{"formula": "4H-SiC(000-1), with one H on each top C atom, after adsorbing 12.2 H per nm²", "case": "reaction 1/2 H2(g) → H(surface), 0.98 nm² cell", "xc": "RPA@PBEsol//r2SCAN+rVV10", "remark": "r2SCAN+rVV10 missed its lab check on metals; a rebuilt layer, which a real surface needn't reach; on the hexagonally stacked one of this polytype's two terraces", "ΔEr averaged over coverage from 0 to this value [eV]": 0.13}
{"formula": "Pd2Al3", "sg": "P-3m1", "case": "free-standing 0.63 nm thick (11-20) film, 3 atomic layers, 300 K, current along [0001]", "xc": "DFT (r2SCAN)", "remark": "not checked against measurements", "width-normalized ballistic conductance [G₀/nm]": 5.85, "ballistic conductance per unit cross-sectional area [×10¹⁵ S/m²]": 0.716, "ballistic conductance per unit area normalised by its bulk value": 1.65, "CRTA conductivity divided by the bulk value at identical τ": 1.38}
{"formula": "atom of oxygen bound to the silicon-terminated (110) face of Mo3Si already covered with 3.0 CO units per square nanometer", "case": "1.35 nm² cell", "xc": "RPBE//rev-vdW-DF2", "remark": "the same calculation in rev-vdW-DF2 missed its lab check on clean surfaces", "E_f (vs. H2O(g), H2(g)) [eV]": -0.34, "adsorption energy difference from the bare surface (positive if weaker) [eV]": -0.09}
{"formula": "substitutional F on the O site in amorphous Ga-Zn-O (Ga:Zn = 2:1)", "case": "at an O site originally bonded to Ga at 1.83 Å, Ga at 1.84 Å, Zn at 2.02 Å", "xc": "hybrid DFT (HSE06)", "remark": "a learned potential made the glass; not checked against measurements; one site in one model", "transition level (-1/+1) below Ec [eV]": -0.56}
{"formula": "hydroxylated α-Al2O3(0001), with 15.3 bridging OH per nm²", "case": "band of the C-O stretch of CO bonded to Ru (the higher in wavenumber of 2 such; one mode per cell) at the reacting site after the step Ru(dmbd)(CO)3 → Ru(dmbd)(CO)2* + CO (dmbd = 2,3-dimethylbutadiene), 1.4 nm² cell", "xc": "rev-vdW-DF2", "remark": "not checked against measurements; the product may have lower forms", "out-of-plane IR intensity per cell [km/mol]": 4.0}
{"formula": "a-InGaZnO4 at a low density of 4.75 g/cm³", "case": "hydroxyl's O at interstitial H (charge +1)", "xc": "r2SCAN ΔSCF", "remark": "a learned potential made the glass; some sites aren't minima in HSE06; some sites include a lasting rearrangement of the glass", "1σ width of the O 1s core-level shift (CLS) distribution for 33 sites [eV]": 0.32}
{"formula": "aqueous cleavage of the Ga-N bond of [Ga(OH)3-NH2]⁻ (a cluster model of GaN in an alkali) by F⁻", "case": "3 further explicit waters, etchant at 1 mol/L, a path on which the metal first binds the new group", "xc": "r2SCAN-D4/SMD//B3LYP-D4", "remark": "this method missed its lab check; the change with temperature is unreliable; continuum solvation is poor at so high a charge; the metal has fewer neighbors than in many solids, so may react far more easily than its film; the metal may hold too few waters; ωB97M-V's barriers on metals are below measured ones", "log10 of the per-bond transition state theory rate in s⁻¹ at 80 °C in 1 M etchant": 6.8}
{"formula": "bare β-Si3N4(10-10)", "case": "Cl atom (in AlCl; bonded to Al) of reacted AlCl3 (split into AlCl (on N) and 2 × Cl (on Si)), coverage 0.76 per nm²", "xc": "HSE06 ΔSCF on r2SCAN+rVV10 geometries", "remark": "not checked against measurements; other products may be lower", "ΔBE(Cl 2p3/2) vs. Cl bonded to Al in AlCl3(g) [eV]": -1.33}
{"formula": "the reaction Mo(NH2)Cp2* + H* → Mo(NH2)(Cp)* + CpH* on Mo/N-terminated β-Mo2N(001)", "xc": "harmonic transition-state theory on r2SCAN+rVV10//rev-vdW-DF2", "remark": "the same calculation in rev-vdW-DF2 missed its lab check on barriers; only an estimate, as no saddle converged", "log10(k_rev/s⁻¹) at 300 °C, per site at unit coverages": -11.6}
{"formula": "a-InGaZnO (In:Ga:Zn = 2:1:2)", "case": "Ga atom (bonded to 5 O; 3.75 Å from the defect) at interstitial H (charge -1; as H on metal; nearest metals In at 1.8 Å, In at 2.0 Å, Zn at 2.4 Å, Zn at 2.7 Å and In at 3.2 Å)", "xc": "DFT (r2SCAN)", "remark": "such values missed their lab check; a learned potential made the glass; usually not the lowest form at this charge", "⁷¹Ga NMR quadrupolar coupling parameter C_Q [MHz]": 16.8, "η (EFG)": 0.75}
{"formula": "CdTe", "case": "nearest-neighbor Ag_Cd–Vac_Te pair, charge +1, atom: Te with 1 Ag at 2.71 Å and 3 Cd at 2.80 to 2.82 Å, 2.7 Å from the defect", "xc": "DFT (r2SCAN)", "ground-state Bader charge of Te [e]": -0.53, "shift in the QTAIM atomic charge of Te from its value in the defect-free crystal [e]": 0.07}
{"formula": "Bi monomer on Ir(100)", "xc": "transition-state theory on RPBE with r2SCAN+rVV10's prefactor", "remark": "the same calculation in r2SCAN+rVV10 missed its lab check on barriers", "surface-diffusion hop rate per path, lowest-barrier direction, 25 °C [s⁻¹]": 0.0046, "surface-diffusion hop rate per path, lowest-barrier direction, 100 °C [s⁻¹]": 3.9, "surface-diffusion hop rate per path, lowest-barrier direction, 250 °C [s⁻¹]": 8600, "surface-diffusion hop rate per path, lowest-barrier direction, 400 °C [s⁻¹]": 610000}